Ta<sub>5</sub>N<sub>3</sub> (Cmc2<sub>1</sub>) by r2SCAN meta-GGA → computed energy band gap 0.00 eV
Bi<sub>2</sub>B<sub>9</sub>S<sub>9</sub> (P-1), ISPIN = 1 by r2SCAN+rVV10 → ΔE<sub>f</sub> -0.40 eV/atom